We ran r2SCAN+rVV10 on HfGe2MoTe3O2F16 (space group C2) and found that its crystal density is 4.93 g cm⁻³, its energy above the convex hull of competing phases is 34 meV/atom and its cohesive energy of the solid is 4.48 eV/atom.